R32 Ga7Te10(01-12)/F-43m ZnSe(110) junction
functional: r²SCAN+rVV10
work of separation W_sep: 0.32 J/m^2
minimum distance across the interface d_min: 2.57 Å
interface dipole barrier: -0.07 eV

P6/mmm SrAg5(0001)/Pbcm CaNb2O4(010) junction
functional: r²SCAN+rVV10
remark: this method failed a lab check: work of separation
work of separation W_sep: 0.98 J/m^2

P-3m1 Co2AlSi2(01-11) on I4mm Pb2ZrTiO6(110) [perovskite (100)]
functional: r²SCAN+rVV10
remark: this method failed a lab check: work of separation
work of separation W_sep: 1.51 J/m^2

Ir(111) coating on TiSi2(010) (C49 type)
functional: r²SCAN+rVV10
remark: this method failed its lab check
work of separation W_sep: 4.56 J/m^2
interfacial work of adhesion (bounded above by 2γ of the metal): 4.56 J/m^2
contact angle θ: 55 °

F-43m AgI(110)/Fm-3m HgF2(110) junction
functional: r²SCAN+rVV10
work of separation W_sep: 0.46 J/m^2
minimum distance across the interface d_min: 2.35 Å
interface dipole barrier: -0.16 eV

C2/c Y2GeO5(20-1) on F-43m AlP(110)
functional: r²SCAN+rVV10
work of separation W_sep: 1.33 J/m^2
minimum distance across the interface d_min: 1.70 Å
interface dipole barrier: -1.16 eV

I4/mmm TiAl3(112)/F-43m BN(110) junction
functional: r²SCAN+rVV10
remark: this method failed a lab check: work of separation
work of separation W_sep: 1.93 J/m^2

Cmcm VB(111) on Pnma BaI2(101)
functional: r²SCAN+rVV10
remark: this method failed a lab check: work of separation
work of separation W_sep: 0.67 J/m^2

Fddd Sc2Se3(001)/Ia-3 La2O3(110) junction
functional: r²SCAN+rVV10
work of separation W_sep: 1.20 J/m^2
minimum distance across the interface d_min: 1.91 Å
interface dipole barrier: 2.07 eV

R-3m KDyS2(0001)/R-3m Ba2NF(0001) junction
functional: r²SCAN+rVV10
work of separation W_sep: 0.38 J/m^2
minimum distance across the interface d_min: 2.73 Å
interface dipole barrier: -0.35 eV

C2/c ZnSiO3(100) on R-3m Sr3P2O8(0001)
functional: r²SCAN+rVV10
work of separation W_sep: 1.50 J/m^2
minimum distance across the interface d_min: 1.97 Å
interface dipole barrier: 2.28 eV

Nb(110) coating on anti-CdI2-type Nb2C(01−12)
functional: r²SCAN+rVV10
work of separation W_sep: 3.90 J/m^2
interfacial work of adhesion (bounded above by 2γ of the metal): 3.90 J/m^2
contact angle θ: 55 °
interfacial separation: 1.93 Å